DFT results

With PBEsol on HSE06 geometries, we obtain for Hg on Sn's site in rutile SnO2 [P42/mnm] (charge -1, spin 1/2, about C2h symmetry, nucleus: Sn with 6 O at 2.03 to 2.08 Å, 3.74 Å from the atom with the most spin, mean of 4 alike) (remark: rough, as it's sensitive to the k-mesh; the isotropic part lacks core polarization) a Fermi contact term of the ¹¹⁹Sn hyperfine interaction of -30.7 MHz and a ¹¹⁹Sn dipolar hyperfine coupling T (A∥ = a_iso + 2T) of -5.10 MHz.